Computed values

Formula, Symmetry, Method, Remark, net magnetization [μ_B/atom]
orthorhombic La3Sn2Si, Cmcm, r²SCAN, the magnetic order is undecided, 0.11
monoclinic technetium trioxide fluoride (TcO3F), P21/c, r2SCAN+rVV10, -, 0.00
hexagonal LiCa2N3, P63/mmc, GGA-PBE, -, 0.00
monoclinic Li3ScIrO6, C2, r²SCAN, -, 0.00